hydroxylated m-HfO2(-111) with terminal and bridging OH coverages of 2.3 and 2.3 nm⁻², surface Hf atom (bonded to 7 O, and to Br of the adsorbate; 2.2 Å below the adsorbate-free surface's top heavy atom; one of 2 alike) beside intact adsorbed SiBr4, coverage 0.76 per nm² by r2SCAN on r2SCAN+rVV10 geometries (remark: partly dissociated, with a bond stretched by over 18%; at best metastable, as a reacted form is lower) => Bader charge of Hf (ground state) 2.65 e, Bader charge of Hf (with the core hole, counting its charge) 2.78 e, range of the initial-state Hf 4f7/2 shifts over the like atoms (highest less lowest) 0.18 eV